Calculated properties

[HISS] CuTl3Sb2Te2 (P-4m2): calculated VBM–CBM gap = 0.00 eV
[PBEsol] ordered Ba0.25Sr0.5Ca0.25Se (P2/m): lowest ω_opt(Γ) (< 0 if imaginary) = 62.44 1/cm, average high-frequency dielectric constant = 5.572, direction-averaged n(0) = 2.361
[r2SCAN] CdGa4Sb4Te (R3m): lowest ω_opt(Γ) (< 0 if imaginary) = 28.29 1/cm, lattice thermal conductivity at 300 K, averaged over x, y and z = 9.351 W m⁻¹ K⁻¹, lattice contribution to the thermal conductivity normal to the c axis at 300 K = 11.13 W m⁻¹ K⁻¹, average κ_L at 300 K (isotopically pure) = 9.555 W m⁻¹ K⁻¹
[rev-vdW-DF2] CaBiBS4 (C2/m): ΔH_f = -0.99 eV atom⁻¹
[PET-MAD-S 1.6 (machine-learned potential)] Sc4AuZn3 (P4/mmm): stiffness matrix element C44 = 54.78 GPa, ν_H = 0.288, aggregate compressional wave velocity V_P = 4.636 km s⁻¹, aggregate shear-wave velocity V_S = 2.529 km s⁻¹, Debye temperature Θ_D from the average sound velocity = 316.1 K
[optB88-vdW] ordered Sn0.5Ge0.5Se2 (C2/m), +1.5% biaxial strain in the (100) plane, other dimensions held: elastic strain energy = 4.421 meV atom⁻¹, average in-plane stress (σ_xx + σ_yy)/2 (tensile > 0) = 1.773 GPa
[r2SCAN] Ba2YZrO6 (C2/m), +1.2% biaxial strain in the (001) plane: cell volume per atom = 16.1 Å^3/atom
[rev-vdW-DF2] SiAsS (P-1): lowest ω_opt(Γ) (< 0 if imaginary) = 108.1 1/cm